DFT results

According to HSE06+SOC, conduction electrons in α-lanthanum(III) sulfide has a 900 K Seebeck coefficient when doped to 1e+18 carriers per cubic centimeter of -530 μV K⁻¹, a 900 K Seebeck coefficient when doped to 1e+19 carriers per cubic centimeter of -334 μV K⁻¹ and a 900 K Seebeck coefficient when doped to 1e+20 carriers per cubic centimeter of -151 μV K⁻¹. At the r2SCAN meta-GGA level, orthorhombic cadmium chromate (No. 63) (for T = 300 K) shows a median mean free path of heat carriers of 29 nm, a median speed of heat-carrying phonons of 2.3 km s⁻¹ and a median τ of heat-carrying phonons of 11 ps.